First-principles data

HSE run on Tl2O (space group P-3m1) finished: assured electron complexity factor (HSE06) = 2.5, assured electron density-of-states effective mass (HSE06) = 0.37 m_0, minimum direct CB1–CB2 splitting near the CBM (HSE06, up to 5 eV) = 2.30 eV, HSE06 mean effective mass m* of the heavier charge carrier = 0.25 m_0
HSE run on PbSrSe₂ (space group R3̄m, #166) finished: assured electron complexity factor (HSE06) = 1.1, assured electron density-of-states effective mass (HSE06) = 0.27 m_0, minimum direct CB1–CB2 splitting near the CBM (HSE06, up to 5 eV) = 1.43 eV, HSE06 mean effective mass m* of the heavier charge carrier = 0.36 m_0